First-principles data

At the DFT-r2SCAN level, I1 Mo1 Na1 O6 (space group P21) shows a VB1–VB2 splitting of 0.23 eV.

At the DFT-r2SCAN level, Ca1 H8 Mg2 Ru1 (space group P-3m1) shows a VB1–VB2 splitting of 0.78 eV.